Computed values

Compound & Space group & Method & Remark & Magnetic moment per atom [μ_B/atom] \\
\hline
HoTa₃O₉ & P2₁/m, no. 11 & r2SCAN meta-GGA & 4f moments left out & 0.00 \\
LiCuZrTe₃ & Pnma, no. 62 & r2SCAN meta-GGA & - & 0.00 \\
Ba₄Ag₄Si₂Te₉ & Pbam, no. 55 & r2SCAN meta-GGA & - & 0.00 \\
Sr₂HfO₄ & P4₂/ncm, no. 138 & HSE06 hybrid DFT & - & 0.00 \\
RhRuO₄ & Cmmm, no. 65 & r2SCAN meta-GGA & - & 0.00 \\
CaIn2O4 & Fd-3m & HSE06 hybrid DFT & - & 0.00 \\
Fe13Co2 & C2/m & r2SCAN meta-GGA & - & 2.53 \\
grattarolaite (Fe3O3(PO4)) & R3m & r2SCAN meta-GGA & - & 0.00 \\
LaRh2Ge & Cmcm & r2SCAN meta-GGA & - & 0.00 \\
Rb₅GdMo₄O₁₆ & P2/m, no. 10 & r²SCAN+U & the magnetic order is undecided & 0.27 \\
BaNi4O8 & R-3m & r²SCAN+U+rVV10 & - & 0.00 \\
BaCu₅P₃ & Cmcm, no. 63 & r2SCAN meta-GGA & - & 0.00 \\